Calculated properties

Compound  System  Theory  Remark  Energy difference ΔE from the AbbA BccB stacking order [meV per unit cell]  Distance from the top atomic plane of the lower layer to the bottom atomic plane of the upper layer [Å]
R-type InSe bilayer shifted halfway from AbbA BccB to AbbA CaaC stacking  site order: bottom to top, uppercase = anion  optB86b-vdW  not checked against measurements; sensitive to the choice of valence shells  20.05  3.154